Simulation summary

compound & symmetry & case & functional & remark & BEEF-vdW decomposition energy ΔE_d (compound minus competing-phase mixture) [meV atom⁻¹] \\
\hline
Cd7Pt3 & No. 44 & compare: mixture & BEEF-vdW against the same mixture relaxed again & - & 40 \\
Cu2NS4 & No. 12 & compare: mixture & BEEF-vdW against the same mixture relaxed again & relaxed again to a volume 9% larger than its try's & 55 \\
Ge3Ni11Si3 & No. 31 & compare: mixture & BEEF-vdW against the same mixture relaxed again & - & 35 \\
Au6CsY2 & No. 191 & compare: mixture & BEEF-vdW against the same mixture relaxed again & - & 83 \\
Ba3N28Si16Y2Zr2 & No. 156 & compare: mixture & BEEF-vdW against the same mixture relaxed again & - & 41 \\
Mo2Ni3Pd3W & No. 59 & compare: mixture & BEEF-vdW against the same mixture relaxed again & - & 39 \\
As4Mg4Sn & No. 62 & compare: mixture & BEEF-vdW against the same mixture relaxed again & - & 55 \\
Nb2MoGe & P42/mmc & compare: mixture & BEEF-vdW against the same mixture relaxed again & - & 60 \\
B2CaOs2 & No. 70 & compare: mixture & BEEF-vdW against the same mixture relaxed again & - & 55 \\
AsGaHf2SSe & No. 115 & compare: mixture & BEEF-vdW against the same mixture relaxed again & - & 64 \\
Na2Si3O7 (sodium trisilicate) & No. 15 & compare: mixture & BEEF-vdW against the same mixture & - & 108 \\
MgSiSm & No. 139 & compare: mixture & BEEF-vdW against the same mixture relaxed again & - & 35 \\